DFT results

## 1st intermediate of aq. Ge-O cleavage by HCl (Ge(OH)<sub>2</sub>F-OGe(OH)<sub>3</sub>, cluster model for GeO<sub>2</sub>), 3 further explicit waters, etchant at 1 mol/L, its parts already together, associative path; at this point: adduct
ωB97M-V/SMD//B3LYP-D4 results
Wiberg bond index (WBI) for the Ge-O bond to the departing group: 0.71
intrinsic atomic orbital (IAO) charge on the Ge center: 1.67 e
IAO partial charge of the leaving oxygen atom: -0.93 e
Ge-Cl Wiberg bond order (new bond): 0.53

## iPrOH adsorbed on bare monoclinic WO3(001), coverage 0.92 per nm², intact
r²SCAN+rVV10 results
remark: distant slab atoms move, so it may depend on the cell's size
shortest O(adsorbate)-W(surface) bond length: 2.24 Å
shortest H···O hydrogen-bond distance in O-H···O, adsorbate as donor: 1.91 Å
largest-magnitude change in C-O bond length on adsorption (signed): 0.038 Å
largest-magnitude change in O-H bond length on adsorption (signed): 0.014 Å

## cubic Rh (rhodium metal) (space group Fm-3m, No. 225), suspended (100)-oriented film, 2.28 nm in thickness,, 12 atomic layers
PBEsol on rescaled r²SCAN geometries results
remark: this method missed its lab check on elements' work functions
WF: 5.21 eV

## InGaZnO<sub>4</sub> (amorphous, bare surface), surface Zn atom (bonded to 3 O, and to N of the adsorbate; 1.5 Å below the adsorbate-free surface's top heavy atom) beside intact adsorbed ZrCp(NMe2)3, coverage 0.86 per nm²
r²SCAN ΔSCF on r²SCAN+rVV10 geometries results
remark: its lab check passed, but had no case like this; one small patch, and a learned potential made the glass; its calibration, in a metal, may not carry over; at best metastable, as a reacted form is lower
Zn 2p3/2 core-level binding energy (CLBE, from the surface's pre-adsorption vacuum level, aligned to one measured peak): 1027.14 eV

## gas-phase dissociative ionization e⁻ + nPrCHO → CH3CH2CH2CO⁺ + H + 2 e⁻, parent molecule: butanal
B2GP-PLYP-D3(BJ)//ωB97X-D3(BJ) results
remark: this method's mean absolute error is over its lab check's limit
thermodynamic energy threshold E<sub>thr</sub> at 0 K: 10.25 eV

## CH<sub>3</sub>CCH<sub>2</sub>* → CH<sub>2</sub>CCH<sub>2</sub>* + H* on the Al-terminated θ-CuAl<sub>2</sub>(001) surface
optB88-vdW//rev-vdW-DF2 results
remark: not checked against measurements
reaction energy with each species adsorbed separately: 0.45 eV

## Si<sub>36</sub>N<sub>22</sub>C<sub>28</sub>H<sub>54</sub> model of a-SiCN:H at 39 at% H, reaction Si-N + HCl → Si-Cl + H-N of one molecule with one Si-N bond, at one 1.79 Å bond picked for a low product and as typical, with the attacked Si bonded to 4 N, and the leaving N to 3 Si at angles of 112° and 127° to the bond
r²SCAN+rVV10 results
remark: the glass is a bond-switching model; the highest of 3 saddles; a higher saddle may lie on the way
zero-point energy (ZPE) contribution to the transition state energy, referenced to the isolated molecule and the empty glass: 0.00 eV

## CH<sub>2</sub>CH adsorbed on CoSi(100) exposing both Co and Si atoms
rev-vdW-DF2 results
remark: this method missed its lab check
formation energy (reference species: CH<sub>4</sub>(g), H<sub>2</sub>(g)): 1.40 eV

## interstitial metal atom, Al, in organosilicate low-k dielectric (SiCOH) with [CH3]/[Si] = 2/3, charge +1, Fermi level at mid-gap, mean over cells' lowest sites
r2SCAN results
remark: not checked against measurements; the glass is a bond-switching model
dissolution energy relative to bulk Al: 0.76 eV
solution energy relative to a free Al atom: -2.83 eV

## gas-phase conversion of Ir(CH<sub>2</sub>CHCH<sub>2</sub>)(CO)<sub>3</sub> to IrCl(CO)<sub>3</sub> via protonolysis by HCl with release of CH<sub>3</sub>CHCH<sub>2</sub>
ωB97M-V//ωB97X-D3(BJ) results
Eckart tunneling correction factor for the highest transition state at 100 °C: 1.9
Eckart tunneling correction factor for the highest transition state at 200 °C: 1.5
Eckart tunneling correction factor for the highest transition state at 300 °C: 1.3
Eckart tunneling correction factor for the highest transition state at 400 °C: 1.2

## polar orthorhombic (Pca21) Hf<sub>0.5</sub>Zr<sub>0.5</sub>O<sub>2</sub> with Ca on 3.12% of the cation sites and compensating vacancies on 1.56% of the O sites, (001) film at -3% biaxial strain, one quasi-random Zr16Hf15CaO63 cell
r²SCAN+rVV10 results
remark: not checked against measurements
lattice parameter a: 5.095 Å
lattice constant b: 4.894 Å
c-axis length: 5.191 Å

## Ti on the Si sublattice at the (011) twin in C54 TiSi<sub>2</sub>, 0.88 solute atoms per nm², with a the shortest axis and c the longest
LAK + Landauer transport results
remark: the same calculation in r2SCAN missed its lab check on pure metals' clean boundaries; may not be converged
solute-induced increase in specific grain boundary resistance: 0.245 fΩ m²
ASR (area-specific resistance): 1.06 fΩ m²
mean electron reflection probability: 39.5 %
conductance per area from the Landauer formula: 0.3724 ×10¹⁵ S/m²